When H + SiH3I → HI + SiH3 (abstraction, gas phase) is calculated with transition-state theory with Eckart tunneling on ωB97M-V//ωB97X-D3(BJ), the log10 of the bimolecular rate constant in cm³/(molecule·s) at 100 °C (high-pressure limit) is -14.1, the log10 of the bimolecular rate constant in cm³/(molecule·s) at 200 °C (high-pressure limit) is -13.1, the log10 of the bimolecular rate constant in cm³/(molecule·s) at 300 °C (high-pressure limit) is -12.5 and the log10 of the bimolecular rate constant in cm³/(molecule·s) at 400 °C (high-pressure limit) is -12.0. We ran rev-vdW-DF2 on adsorbed TaBr3 on Si-terminated TaSi2(10-12) (remark: the surface itself rearranges) and found that its ΔZPE of adsorption is 0.03 eV, its net charge of the adsorbed species by Bader analysis is -0.22 e, its work function change upon adsorption at one adsorbate per 1.53 nm² is 0.18 eV and its highest harmonic vibrational frequency of the adsorbate is 220 cm^-1.